PBEsol+U predicts that Mg2SnTiO6 (space group P4/mmm) (at 3 GPa) has a cell volume per atom of 11.9 Å3/atom.
PBEsol gives cobalt metal (space group Fd-3m, cubic) (remark: doubtful) a compression modulus of 219 GPa. Measurements on Co (hexagonal, P63/mmc) find a bulk modulus of 190.1 GPa (single crystal, from elastic constants).
LDA gives cubic strontium titanium oxide (space group Pm-3m, cubic) (ε = -4.5% along [111], all other strain components zero) a mean NN distance of 2.052 angstrom, a d_min(O–first shell) of 1.902 angstrom and a largest O–ligand distance in the first coordination shell of 1.902 angstrom.
EAM (force field) gives Ag1 Al3 Cu2 (space group Fmm2, orthorhombic) a cell volume per atom of 15.8 Å3/atom.
PBE predicts that Pb4 Se1 Te3 (space group R-3m, rhombohedral) (ε = +3% along [11-20], all other strain components zero) has a mean NN distance of 3.215 angstrom, a d_min(Pb–first shell) of 3.126 angstrom and a largest Pb–ligand distance in the first coordination shell of 3.318 angstrom.
LDA gives S1 Te1 Zn2 (space group P3m1, trigonal) a cell volume per atom of 22.9 Å3/atom.
PBE gives CdZnO2 (space group Pmc21) (+0.5% uniaxial strain along [100]) a cell volume per atom of 14.6 Å3/atom.
MACE-MPA-0 (machine-learned potential) predicts that As2 Ga5 P3 (space group R3m, rhombohedral) has a lowest zone-centre optic mode frequency (negative when imaginary) of 49.34 1/cm.
PET-MAD-S 1.6 (machine-learned potential) gives B2AsSb (space group P3m1) a lowest zone-centre optic mode frequency (negative when imaginary) of 117.4 1/cm.
HSEsol predicts that cesium scandium double molybdate (space group P-3m1, trigonal) (ε = +1% along [1-100], all other strain components zero) has a calculated Eg^dir of 5.065 eV.
PBE predicts that Ruddlesden-Popper Sr2ZrO4 (space group I4/mmm) has a cell volume per atom of 16.0 Å3/atom.
PBEsol gives Al3 As1 P1 Sb1 (space group P3m1, trigonal) (remark: without LO-TO splitting) an ω_max(Γ) of 414 1/cm.
HSE06@PBE predicts that Hf1 O4 Sn1 (space group Cmmm, orthorhombic) has a calculated band gap Eg of 3.91 eV.
PET-OMat-S (machine-learned potential) predicts that Au1 Co1 La2 Sb4 (space group P-4m2, tetragonal) (+0.75% (001) biaxial strain) has a cell volume per atom of 25.9 Å3/atom.
r2SCAN predicts that smithsonite (ZnCO3) (space group R-3c) (at 20 GPa) has an electron effective mass of 0.80 m_0.
PBE+D3(BJ) predicts that Al1 B5 N5 P1 (space group Cm, monoclinic) has a cell volume per atom of 11.9 Å3/atom.
PBEsol gives C3 Hf2 W2 (space group R-3m, rhombohedral) a DOS within ~0.2 eV of EF of 0.469 states/eV per atom.
PBEsol gives Hf1 Nb1 O4 (space group P2_1/c, monoclinic) a cell volume per atom of 12.0 Å3/atom.
PBE+U gives Ba5 O14 V5 (space group P-3m1, trigonal) an enthalpy of formation of -2.87 eV atom⁻¹.
LDA predicts that S1 Se1 Sn3 Te1 (space group P3m1, trigonal) has a cell volume per atom of 26.7 Å3/atom.
PBEsol predicts that Ga1 In5 Li6 (space group P3m1, trigonal) (remark: doubtful: it includes the strain energy of another functional's geometry) has an enthalpy of formation of -0.30 eV atom⁻¹.
PBE predicts that Li4 O5 Te1 (space group P-1, triclinic) (-3% (010) biaxial strain) has a hole effective mass (harmonic mean over directions) of 2.042 m_0.
PW91 predicts that InGaO3 (space group R-3) (-0.8% uniaxial strain along [0001]) has a calculated Eg^dir of 2.045 eV. Measurements on unstrained InGaO3 (β-Ga2O3 type, C2/m) find a band gap of 3.3 eV (approximate).
revPBE predicts that O8 Si1 Sn3 (space group Immm, orthorhombic) has a calculated band gap Eg of 1.56 eV.